DFT results

Calculations on t-ZrO2 with LDA (remark: doubtful: it includes the strain energy of another functional's geometry) yield a heat of formation of -3.93 eV/atom. In experiments on ZrO2 (monoclinic, P21/c), the formation enthalpy is -1100.6 kJ/mol (298 K).